crystal, symmetry, method, result
ordered Mg0.5Hg0.5Se, P6_3mc, PBE, density 5.513 g/cm³; mean distance to the nearest neighbour 2.634 Å; lattice constant a 4.346 Å; lattice constant c 14.10 Å; mean distance from the Hg site to its 4 nearest neighbours 2.697 Å
PbSi5C4Ge2, R3, r2SCAN, density 5.099 g/cm³; mean distance to the nearest neighbour 2.023 Å; lattice constant a 5.995 Å; lattice constant c 16.98 Å; mean distance from the Pb site to its 4 nearest neighbours 2.446 Å